First-principles data

Compound  Space group  System  measured  Functional  Remark  Result
SiGe  Imm2, orthorhombic  -0.8% biaxial strain parallel to (001)  -  DFT (PBEsol)  -  energy relative to the unstrained cell 1.342 meV/atom; mean in-plane stress, positive in tension -1.211 GPa
ZrAgCu  I4mm  -  -  r2SCAN meta-GGA  -  calculated band gap 0.00 eV
CaCr$_2$As$_2$  P-3m1, trigonal  -  -  rev-vdW-DF2  not the ground state  net magnetic moment 1.52 μB/atom
ZrPd$_6$Pt$_2$  Immm, orthorhombic  -  -  DFT-LDA  doubtful: it includes the strain energy of another functional's geometry  energy of mixing from ZrPt8 and ZrPd8 in the I4/mmm structure -7.476 meV/atom
cubic CsO$_4$Cl  -  -  CsO4Cl (Pnma): refractive index 1.479 (at 589 nm)  HSE06+BSE  -  binding energy of the lowest direct exciton 2.522 eV; energy of the lowest bright exciton 6.234 eV; refractive index at 589 nm with excitons 1.527
Cs2KZrOH5  I4mm  -  -  r²SCAN+rVV10  -  formation energy -0.81 eV/atom
Mg$_2$Sn$_2$PAs$_3$  C2, monoclinic  -  -  DFT (PBEsol)  -  hole mass (harmonic mean over directions) 0.151 m_e; shear modulus (Hill average) 22.47 GPa; Young's modulus (Hill average) 59.09 GPa; Poisson's ratio (Hill average) 0.315; longitudinal speed of sound in a polycrystal 4.450 km/s; transverse speed of sound in a polycrystal 2.314 km/s
InAlPAs  R3m, rhombohedral  -  -  HSE06 hybrid DFT  -  calculated smallest direct gap 2.045 eV
CoPt$_8$  I4/mmm, tetragonal  +0.75% biaxial strain parallel to (001)  -  SevenNet-0 (machine-learned potential)  -  energy relative to the unstrained cell 0.565 meV/atom; mean in-plane stress, positive in tension 0.761 GPa
Ge$_3$SeTe$_2$  P3m1, trigonal  -  -  PBE0  -  calculated smallest direct gap 1.574 eV
Al$_2$MoVN$_4$  P3m1, trigonal  -  -  r2SCAN meta-GGA  -  volume 9.0 Å³/atom
GeSn2Se2Te  P3m1  -  -  PET-OMAD-S (machine-learned potential)  -  shear modulus (Hill average) 20.20 GPa; Young's modulus (Hill average) 52.14 GPa; elastic constant C11 76.68 GPa; elastic constant C12 22.67 GPa; elastic constant C13 33.18 GPa; elastic constant C33 47.43 GPa
KCd$_2$InTe$_3$Se  Cm, monoclinic  -  -  r²SCAN+D3(BJ)-ATM  doubtful: the cell and its end members may not have kept one structure  energy of mixing from KCd2InSe4 and KCd2InTe4 in the I-42m structure -3.868 meV/atom
Al4P2BiSb  P-4m2  -  -  DFT (PBEsol)  without LO-TO splitting  highest zone-center phonon frequency 404 cm-1
SrLaAgSeTe$_2$  Cmcm, orthorhombic  -  -  HSE06 hybrid DFT  -  volume 30.8 Å³/atom
Sr$_2$AuP  R3m, rhombohedral  -  -  PET-MAD-S 1.6 (machine-learned potential)  -  shear modulus (Hill average) 16.88 GPa; Young's modulus (Hill average) 44.33 GPa; energy relative to the Fm-3m structure 17.55 meV/atom; Poisson's ratio (Hill average) 0.313; longitudinal speed of sound in a polycrystal 3.421 km/s; transverse speed of sound in a polycrystal 1.784 km/s